DFT results

Formula & System & Functional & Remark & ¹⁷O quadrupolar coupling constant C_Q [MHz] & Quadrupole asymmetry parameter η \\
\hline
amorphous InGaZnO$_4$ & O atom (bonded to 1 In, 1 Ga and 2 Zn; 3.27 Å from the defect) at an O vacancy holding one H (charge -1; as H on metal; the missing O was bonded to 1 In, 1 Ga and 2 Zn; nearest metals Zn at 1.9 Å, Zn at 2.1 Å, In at 2.7 Å, Ga at 2.7 Å and Zn at 3.1 Å) & r2SCAN & such values missed their lab check; a learned potential made the glass; metals trap two of the electrons, and in HSE06 such forms are almost never as stable as charge +1 & 2.17 & 0.46 \\